DFT results

LDA gives the (10-10) surface of sudburyite (PdSb) [P63/mmc] (10.5 Å film) a density of states within about 0.2 eV of the Fermi energy of 0.621 states/eV per atom.
GGA-PBE gives Fe (001) [#225] (slab thickness = 3.4 Å) (remark: doubtful) a density of states within about 0.2 eV of the Fermi energy of 2.659 states/eV per atom.
LDA gives the (001) surface of Cu2Al3 [Immm] (13.9 Å film) a density of states within about 0.2 eV of the Fermi energy of 0.318 states/eV per atom.
GGA-PBE predicts that CoCu (001) [#10] (slab thickness = 18.2 Å) has a density of states within about 0.2 eV of the Fermi energy of 0.879 states/eV per atom, a near-E_F spin polarization of -63.29 % and a maximum atom-resolved spin moment of 1.656 μ_B.